According to BEEF-vdW, CaBiAsO6 (P312) has a minimum optical phonon frequency ω_min at the Γ point (imaginary modes negative) of 102.6 cm⁻¹. At the DFT-PBEsol level, Sc4IrZn3 (P4/mmm, tetragonal) shows a minimum optical phonon frequency ω_min at the Γ point (imaginary modes negative) of 52.26 cm⁻¹, a ρph(300 K) in the ab plane of 37.16 μΩ·cm, a phonon-limited resistivity along the c axis at 300 K of 36.79 μΩ·cm, a λ of 0.394 and an electron MFP at 300 K of 3.980 nm. According to DFT-HSE06, Ti2Ni (I4/mmm) has a minimum optical phonon frequency ω_min at the Γ point (imaginary modes negative) of 169.8 cm⁻¹. At the PET-OMat-S (machine-learned potential) level, Pt3CuAl2 (P3m1) (on the lattice of Ag3CuAl2) shows a minimum optical phonon frequency ω_min at the Γ point (imaginary modes negative) of 22.35 cm⁻¹. At the DFT-PBEsol level, Sn2Si3Se6 (C2, monoclinic) shows a minimum optical phonon frequency ω_min at the Γ point (imaginary modes negative) of -93.64 cm⁻¹. At the r²SCAN+rVV10 level, NbMoSeTe3 (P3m1, trigonal) (-3% isotropic strain within the (0001) plane) shows a minimum optical phonon frequency ω_min at the Γ point (imaginary modes negative) of 23.03 cm⁻¹. At the DFT-PBEsol level, In4AlAs4Sb (R3m, rhombohedral) shows a minimum optical phonon frequency ω_min at the Γ point (imaginary modes negative) of 27.16 cm⁻¹. According to PET-MAD-S 1.6+D3(BJ) (machine-learned potential), Rb4AlGa3Si2Ge2 (Imm2, orthorhombic) (uniaxial [001] strain of +1.6%) has a minimum optical phonon frequency ω_min at the Γ point (imaginary modes negative) of 48.55 cm⁻¹. At the DFT-PBEsol level, GaAsO4 (F-43m, cubic) shows a minimum optical phonon frequency ω_min at the Γ point (imaginary modes negative) of -151.3 cm⁻¹, a one-third of the trace of the high-frequency dielectric tensor of 2.386, a long-wavelength index of refraction (isotropic average) of 1.545 and a Δn (ne − no) of 0.000. At the PET-OMAD-S (machine-learned potential) level, SiGe5 (P63mc, hexagonal) shows a minimum optical phonon frequency ω_min at the Γ point (imaginary modes negative) of 39.48 cm⁻¹, a direction-averaged lattice contribution to the thermal conductivity at 300 K of 27.79 W/m-K, a phonon thermal conductivity perpendicular to the c-axis at 300 K of 30.81 W/m-K, a κL,c(300 K) of 21.77 W/m-K and a direction-averaged lattice contribution to the thermal conductivity at 300 K with every element isotopically pure of 31.01 W/m-K. According to DFT-r2SCAN, RuCo2Ni2 (R-3m, rhombohedral) (+0.8% isotropic strain within the (0001) plane) has a minimum optical phonon frequency ω_min at the Γ point (imaginary modes negative) of 80.69 cm⁻¹. At the DFT-r2SCAN level, Pt2Cu3 (R-3m, rhombohedral) shows a minimum optical phonon frequency ω_min at the Γ point (imaginary modes negative) of 45.98 cm⁻¹. According to DFT-PBEsol, SnSi3O8 (P2/m) has a minimum optical phonon frequency ω_min at the Γ point (imaginary modes negative) of 171.6 cm⁻¹, a direction-averaged lattice contribution to the thermal conductivity at 300 K of 29.03 W/m-K and a direction-averaged lattice contribution to the thermal conductivity at 300 K with every element isotopically pure of 29.86 W/m-K. At the optB88-vdW level, Hf2BiN (P63/mmc, hexagonal) shows a minimum optical phonon frequency ω_min at the Γ point (imaginary modes negative) of 41.46 cm⁻¹. At the DFT-r2SCAN level, MgY3O (Pm-3m, cubic) shows a minimum optical phonon frequency ω_min at the Γ point (imaginary modes negative) of 130.9 cm⁻¹. At the DFT-PBEsol level, ordered GaSe0.75S1.25 (P1, triclinic) (+2.4% biaxial strain parallel to (001), zero out-of-plane strain) shows a minimum optical phonon frequency ω_min at the Γ point (imaginary modes negative) of 48.28 cm⁻¹.